Computed values

At the LAK on r²SCAN geometries level, a Ga atom (neighbours O at 1.81, 1.91 and 1.96 Å; nearest metal Zn at 3.05 Å; 1.8 Å from the defect) with the most spin in its sphere at an O vacancy (charge +1; the missing O was bonded to 2 Ga and 1 Zn; nearest metals Ga at 1.8 Å, Zn at 2.0 Å, Ga at 2.6 Å, Ga at 3.0 Å and Zn at 3.5 Å) in InGaZnO4 (amorphous, quench rate = 3 K/ps) (remark: not checked against measurements; a learned potential made the glass; the isotropic part lacks core polarization; this form is never the stable one in HSE06) shows a ⁶⁹Ga isotropic HFC constant of 2774 MHz, a smallest-magnitude principal component of the ⁶⁹Ga HFC tensor of 2697 MHz, a ⁶⁹Ga hyperfine tensor eigenvalue of second-largest magnitude of 2697 MHz and a principal value of A(⁶⁹Ga) with the largest magnitude of 2927 MHz.

At the r²SCAN level, a Ga atom (neighbours O at 1.91, 1.92, 1.94, 2.04 and 2.10 Å; nearest metal Ga at 2.98 Å; 4.47 Å from the defect) at an O vacancy (charge +1; the missing O was bonded to 3 Ga; nearest metals Ga at 1.7 Å, Ga at 2.0 Å, Ga at 2.8 Å, Ga at 3.1 Å and Ga at 3.4 Å) in a-Ga2O3 (remark: not checked against measurements; a learned potential made the glass; it may ionize in a larger cell; this method's Ga and In couplings were 30 to 70% too small in two measured radicals; the isotropic part lacks core polarization; this form is never the stable one in HSE06) shows a ⁶⁹Ga isotropic HFC constant of 490 MHz, a smallest-magnitude principal component of the ⁶⁹Ga HFC tensor of 481 MHz, a ⁶⁹Ga hyperfine tensor eigenvalue of second-largest magnitude of 481 MHz and a principal value of A(⁶⁹Ga) with the largest magnitude of 508 MHz.

According to LAK on r²SCAN geometries, a Ga atom (neighbours O at 1.84, 1.85, 1.85 and 1.96 Å; nearest metal Ga at 3.04 Å; 4.51 Å from the defect) at an O vacancy (charge +1; the missing O was bonded to 3 Ga; nearest metals Ga at 1.6 Å, Ga at 2.0 Å, Ga at 2.1 Å, Zn at 3.1 Å and Ga at 3.1 Å) in amorphous Ga-Zn oxide (Ga:Zn = 5:1) (remark: not checked against measurements; a learned potential made the glass; the isotropic part lacks core polarization; this form is never the stable one in HSE06) has a ⁶⁹Ga isotropic HFC constant of 108 MHz, a smallest-magnitude principal component of the ⁶⁹Ga HFC tensor of 105 MHz, a ⁶⁹Ga hyperfine tensor eigenvalue of second-largest magnitude of 105 MHz and a principal value of A(⁶⁹Ga) with the largest magnitude of 114 MHz.

At the HSE06 on r²SCAN geometries level, a Ga atom (neighbours O at 1.81, 1.85, 1.88 and 1.88 Å; nearest metal Ga at 3.01 Å; 4.17 Å from the defect) at an O vacancy (charge +1; the missing O was bonded to 2 Ga and 1 Zn; nearest metals Ga at 1.5 Å, Zn at 2.3 Å, Ga at 2.4 Å, Ga at 3.0 Å and Ga at 3.1 Å) in amorphous gallium-zinc oxide (2:1 Ga:Zn) (remark: not checked against measurements; a learned potential made the glass; this method's Ga and In couplings were 30 to 70% too small in two measured radicals; the isotropic part lacks core polarization; this form is never the stable one in HSE06) shows a ⁶⁹Ga isotropic HFC constant of 45.7 MHz, a smallest-magnitude principal component of the ⁶⁹Ga HFC tensor of 42.7 MHz, a ⁶⁹Ga hyperfine tensor eigenvalue of second-largest magnitude of 43.2 MHz and a principal value of A(⁶⁹Ga) with the largest magnitude of 51.3 MHz.

At the LAK on r²SCAN geometries level, a Ga atom (neighbours O at 1.77, 1.87, 1.89 and 1.93 Å; nearest metal Ga at 2.79 Å; 2.26 Å from the defect) at an O vacancy (charge +1; the missing O was bonded to 2 Ga and 1 Zn; nearest metals Zn at 1.9 Å, Ga at 2.1 Å, Ga at 2.3 Å, Ga at 3.2 Å and Zn at 3.2 Å) in amorphous gallium-zinc oxide (1:1 Ga:Zn) (remark: not checked against measurements; a learned potential made the glass; it may ionize in a larger cell; the isotropic part lacks core polarization; this form is never the stable one in HSE06) shows a ⁶⁹Ga isotropic HFC constant of 66.0 MHz, a smallest-magnitude principal component of the ⁶⁹Ga HFC tensor of 62.0 MHz, a ⁶⁹Ga hyperfine tensor eigenvalue of second-largest magnitude of 62.0 MHz and a principal value of A(⁶⁹Ga) with the largest magnitude of 73.0 MHz.